- Ga$_2$SeTe, sheet, +1% uniaxial strain in its plane, at right angles to a shortest lattice vector: r²SCAN calculated VBM–CBM gap 1.66 eV
- Ge$_2$O$_6$SnTi in P4/mmm: GGA-PBEsol mass density 5.579 g/cm³, average nearest-neighbor distance 2.084 angstrom, lattice parameter a 3.941 angstrom, c lattice constant 7.817 angstrom, mean distance d$_{avg}$ of the 12 nearest atoms from the Ge site 2.780 angstrom
- zinc-blende CGe: GGA-PBE volume 12.2 Å3/atom
- Cs2SrV4O12 in P4/mmm, +3% uniaxial strain along [001]: PW91 m$_e$* 2.35 m0
- hexagonal Ag$_2$O in P$\bar{3}$m1, +2% uniaxial strain along [11-20], other dimensions held: r²SCAN electronic density of states at the Fermi level N(E$_F$) 0.631 states/eV per atom, ⟨v$_F$⟩ 3.629 10⁵ m/s, strain energy per atom 2.236 meV atom⁻¹, uniaxial stress (tension positive) 2.450 GPa
- LaLi$_3$Mn$_2$ in P6/mmm, -2.4% uniaxial strain along [1-100]: GGA-PBEsol volume 18.6 Å3/atom
- GaIn$_3$O$_8$Zn$_2$ in R$\bar{3}$m: GGA-PBEsol single-crystal elastic constant C33 260.9 GPa, single-crystal elastic constant C44 59.26 GPa, ν$_H$ 0.319, polycrystalline P-wave velocity 6.051 km s⁻¹, polycrystalline transverse sound velocity 3.117 km s⁻¹, Debye characteristic temperature from elastic data 451.9 K
- TaNbN2 in Pm, -1% biaxial strain in the (001) plane: GGA-PBE lattice parameter a 5.853 angstrom, b 2.862 angstrom, c lattice constant 7.863 angstrom, mass density 11.62 g/cm³, average nearest-neighbor distance 2.216 angstrom, shortest Ta nearest-neighbour distance 2.205 angstrom
- CuO$_4$S in F$\bar{4}$3m: PBE+D3(BJ) net magnetic moment μ 0.17 Bohr magnetons per atom
- Pt2GeSi in Pmc21, -1.6% uniaxial strain along [100]: GGA-PBEsol mean density of states in a window of roughly ±0.2 eV centred on E$_F$ 0.235 states/eV per atom, strain energy per atom 1.714 meV atom⁻¹, uniaxial stress (tension positive) -2.051 GPa
- Zr3CN in R3c, +2% biaxial strain in the (10-10) plane: PET-OMAD-S (machine-learned potential) strain energy per atom 11.57 meV atom⁻¹, average in-plane stress (tensile positive) 6.240 GPa
- Ge$_2$PbSi in P3m1: MACE-MPA-0 (machine-learned potential) bulk modulus 55 GPa
- O$_5$TiW in Pmn2$_1$: GGA-PBE lattice parameter a 3.814 angstrom, b 3.918 angstrom, c lattice constant 12.69 angstrom, mass density 5.458 g/cm³, average nearest-neighbor distance 1.817 angstrom, shortest W nearest-neighbour distance 1.775 angstrom
- O$_4$Pb$_3$Zn in P4mm, +1% uniaxial strain along [100]: r2SCAN+rVV10 volume 17.9 Å3/atom
- F$_2$HfN$_2$Zr in P$\bar{4}$m2, +2% uniaxial strain along [110]: GGA-PBE volume 11.7 Å3/atom
- Mn$_3$O$_4$ in Fdd2: LAK largest local spin magnetic moment μ$_{spin}$ 4.346 μB; vs observed: Mn3O4 (hausmannite, I41/amd): ordered moment 4.34 μB (for Mn, 4.7 K, tetrahedral A site)
- GaN, +2% uniaxial strain along [1-100], other dimensions held: GGA-PBEsol minimum optical phonon frequency ω$_{min}$ at the Γ point (imaginary modes negative) 138.2 1/cm
- CuO$_4$Sn$_3$, sheet, +3% uniaxial strain in its plane, at right angles to a shortest lattice vector: PBEsol+D3 (remark: doubtful) work function φ 4.65 eV
- AsPRh$_4$ in R$\bar{3}$m: LDA mean density of states in a window of roughly ±0.2 eV centred on E$_F$ 0.336 states/eV per atom
- CuLaO$_4$Sr in I4mm, +1.5% biaxial strain in the (001) plane: GGA-PBEsol mean density of states in a window of roughly ±0.2 eV centred on E$_F$ 0.238 states/eV per atom, strain energy per atom 3.395 meV atom⁻¹, average in-plane stress (tensile positive) 3.059 GPa
- zinc-blende AlP in F-43m: PBE0@PBE calculated lowest direct bandgap 4.639 eV; vs observed: smallest direct gap 3.62 eV (zincblende, 298 K)
- Cl$_3$I$_3$PbTi, sheet: r2SCAN+rVV10 calculated VBM–CBM gap 1.55 eV
- LiMg$_2$ in P6$_3$/mmc, -2% uniaxial strain along [0001]: GGA-PBE volume 21.4 Å3/atom
- MoNi in P$\bar{6}$m2: SevenNet-0 (machine-learned potential) (remark: doubtful: the cell is unstable against strain in DFT) Hill shear modulus 18.92 GPa, Hill Young's modulus E$_H$ 55.26 GPa, single-crystal elastic constant C11 249.8 GPa, single-crystal elastic constant C12 247.0 GPa, single-crystal elastic constant C13 185.3 GPa, single-crystal elastic constant C33 374.4 GPa
- Ge$_2$PdPt$_3$Si$_2$ in Pm, -1.6% uniaxial strain along [100]: PET-OMAD-S (machine-learned potential) strain energy per atom 1.431 meV atom⁻¹, uniaxial stress (tension positive) -1.782 GPa
- HfS$_4$Zr, sheet, +1% uniaxial strain in its plane, at right angles to a shortest lattice vector: optB88-vdW calculated lowest direct bandgap 1.208 eV
- CdSeO4 in F-43m, at 1.5 GPa: LDA volume 26.0 Å3/atom
- Ge$_3$MnS$_2$Se$_2$ in Imm2, +3% biaxial strain in the (001) plane: GGA-PBE lattice parameter a 5.655 angstrom, b 5.690 angstrom, c lattice constant 10.89 angstrom, mass density 4.692 g/cm³, average nearest-neighbor distance 2.601 angstrom, shortest Mn nearest-neighbour distance 2.501 angstrom
- NbV in Pm$\bar{3}$m: LDA (remark: doubtful) net magnetic moment μ 0.00 Bohr magnetons per atom
- B19 IrW in Pmma, +3.38% shear strain between [001] and [010]: GGA-PBEsol mean density of states in a window of roughly ±0.2 eV centred on E$_F$ 0.610 states/eV per atom, ⟨v$_F$⟩ 5.777 10⁵ m/s, strain energy per atom 8.954 meV atom⁻¹, shear stress τ 5.728 GPa
- GeP$_4$Si$_2$Sn in I$\bar{4}$: GGA-PBE mass density 3.663 g/cm³, average nearest-neighbor distance 2.378 angstrom, lattice parameter a 6.352 angstrom, c lattice constant 8.345 angstrom, mean distance d$_{avg}$ of the 4 nearest atoms from the Sn site 2.794 angstrom
- ThCr2Si2-type Co$_2$LaP$_2$: GGA-PBE net magnetic moment μ 0.16 Bohr magnetons per atom; vs observed: saturation moment per atom 0.16 μB